Simulation summary

formula & space group & theory & remark & result \\
\hline
ternary skutterudite Rh$_{2}$Ge$_{3}$S$_{3}$ & - & r2SCAN shifted to the HSE06 gap & - & calculated absorption threshold measured from the band-gap energy 0.29 eV; photon energy hν at the 10 per micron onset of direct absorption 2.38 eV; α$_{direct}$ at λ = 589 nm 6.3 per μm; η$_{max}$ of an ideal 0.5 μm thick solar cell (direct transitions only) 24.3 % \\
monoclinic Tl$_{2}$ScPuSe$_{4}$ & P2/m, #10 & r2SCAN+rVV10 shifted to the HSE06 gap & - & calculated absorption threshold measured from the band-gap energy 0.49 eV; photon energy hν at the 10 per micron onset of direct absorption 2.04 eV \\
tetragonal SrMn$_{2}$P$_{2}$ & I4/mmm, #139 & r2SCAN shifted to the HSE06 gap & - & calculated absorption threshold measured from the band-gap energy 0.23 eV; photon energy hν at the 10 per micron onset of direct absorption 1.66 eV; α$_{direct}$ at λ = 589 nm 20 per μm; η$_{max}$ of an ideal 0.5 μm thick solar cell (direct transitions only) 25.6 % \\
tetragonal Cs$_{2}$KRuO$_{4}$ & I$\bar{4}$, #82 & r2SCAN shifted to the HSE06 gap & - & calculated absorption threshold measured from the band-gap energy 0.06 eV; photon energy hν at the 10 per micron onset of direct absorption 2.59 eV; α$_{direct}$ at λ = 589 nm 0.00 per μm; η$_{max}$ of an ideal 0.5 μm thick solar cell (direct transitions only) 11.6 % \\
monoclinic Sr$_{3}$BiP & P2$_{1}$/c, #14 & r2SCAN+rVV10 shifted to the HSE06 gap & - & calculated absorption threshold measured from the band-gap energy 0.33 eV; photon energy hν at the 10 per micron onset of direct absorption 1.79 eV; α$_{direct}$ at λ = 589 nm 27 per μm; η$_{max}$ of an ideal 0.5 μm thick solar cell (direct transitions only) 24.3 % \\
orthorhombic BaMo$_{6}$O$_{10}$ & Pnma, #62 & r2SCAN+U shifted to the HSE06 gap & - & calculated absorption threshold measured from the band-gap energy 0.22 eV; photon energy hν at the 10 per micron onset of direct absorption 1.12 eV; α$_{direct}$ at λ = 589 nm 16 per μm; η$_{max}$ of an ideal 0.5 μm thick solar cell (direct transitions only) 23.1 % \\
K2LiInAs2 & Cmce & r2SCAN+rVV10 shifted to the HSE06 gap & - & calculated absorption threshold measured from the band-gap energy 0.12 eV; photon energy hν at the 10 per micron onset of direct absorption 2.39 eV; α$_{direct}$ at λ = 589 nm 5.7 per μm; η$_{max}$ of an ideal 0.5 μm thick solar cell (direct transitions only) 28.4 % \\
orthorhombic RbZnAuS$_{2}$ & Cmme, #67 & r2SCAN+rVV10 shifted to the HSE06 gap & - & calculated absorption threshold measured from the band-gap energy 0.26 eV; photon energy hν at the 10 per micron onset of direct absorption 3.08 eV; α$_{direct}$ at λ = 589 nm 0.00 per μm; η$_{max}$ of an ideal 0.5 μm thick solar cell (direct transitions only) 6.9 % \\
monoclinic LaIrF$_{7}$ & P2$_{1}$/c, #14 & r2SCAN shifted to the HSE06 gap & - & calculated absorption threshold measured from the band-gap energy 0.01 eV; photon energy hν at the 10 per micron onset of direct absorption 2.28 eV; α$_{direct}$ at λ = 589 nm 0.00 per μm; η$_{max}$ of an ideal 0.5 μm thick solar cell (direct transitions only) 7.9 % \\
monoclinic Li$_{2}$CePmSe$_{4}$ & P2/m, #10 & r2SCAN shifted to the HSE06 gap & 4f levels left out & calculated absorption threshold measured from the band-gap energy 0.30 eV; photon energy hν at the 10 per micron onset of direct absorption 4.40 eV; α$_{direct}$ at λ = 589 nm 0.00 per μm; η$_{max}$ of an ideal 0.5 μm thick solar cell (direct transitions only) 7.8 % \\